We ran r²SCAN+rVV10 on Na2MoO4 in Fd-3m and found that its bulk modulus B is 64 GPa.

We ran r²SCAN+U on monoclinic NiTeO₄ in P2₁/c and found that its theoretical smallest direct gap is 1.77 eV and its bandgap calculated with spin–orbit coupling (SOC) is 1.77 eV.

We ran r2SCAN meta-GGA on monoclinic BiZrO₄ in P2/c and found that its shear modulus G is 54 GPa and its tensile modulus is 144 GPa.

When a (101̄1)-oriented surface of trigonal Bi₄GeTe₇ in P3̄m1 is calculated with r²SCAN+D4, the E_surf is 0.4 J/m2.

We ran r2SCAN meta-GGA on a (100)-oriented surface of tetragonal Rh₄Pt₅ in I4/mmm and found that its E_surf is 2.3 J/m2.

We ran r²SCAN+rVV10 on tetragonal Mg₂TeSe in I4̄2d and found that its average volume per atom is 29 Å³ per atom.

We ran derived from HSE06, and from the study of doping limits (r²SCAN+rVV10, against HSE06's band edges) on tetragonal Cd₅Al₂Te₈ in I4̄m2 and found that its width of the Fermi-level window between the doping limits is 1.12 eV.

We ran r2SCAN meta-GGA on tetragonal Fe₂Co₂Al in I4/mmm (elements: metals) and found that its formation energy of the most stable exchange antisite pair is -0.24 eV.

We ran r2SCAN meta-GGA on the (110) surface of Co2AlSn in Fm-3m and found that its E_surf is 1.4 J/m2.

We ran r2SCAN meta-GGA on cubic Ru₂VIn in Fm3̄m and found that its magnetization M is 0.0 μB/atom.

We ran HSE06 hybrid DFT on cubic GdRhTe in F4̄3m and found that its theoretical band gap E_g is 0.9 eV.

When H in an interstitial position in cubic Sm₃Cu₃Sb₄ in I4̄3d is calculated with a hydrogen-like model (on r²SCAN's band mass) (remark: a hydrogen-like estimate; 4f levels left out), the donor energy level below the bottom of the conduction band is 0.00 eV and the ionization energy of the deepest defect level, measured from the nearer band edge is 0.00 eV.